Computed values

AlN, aluminum–nitrogen divacancy (VAl–VN), charge +1, spin 1/2, about C1 symmetry, nucleus: Al with 4 N at 1.87 to 1.90 Å, 1.87 Å from the atom with the most spin by PBEsol on HSE06 geometries (remark: the isotropic part lacks core polarization) -> isotropic ²⁷Al hyperfine coupling a -21.0 MHz, axial ²⁷Al hyperfine coupling b (A∥ = a + 2b) 0.72 MHz
alpha-Al2O3 in R-3c, N on O's site next to a vacancy of Al, charge -1, spin 1/2, about C1 symmetry, nucleus: Al with 6 O at 1.84 to 1.96 Å, 2.72 Å from the atom with the most spin by PBEsol on HSE06 geometries (remark: the isotropic part lacks core polarization) -> isotropic ²⁷Al hyperfine coupling a 39.0 MHz, axial ²⁷Al hyperfine coupling b (A∥ = a + 2b) 2.86 MHz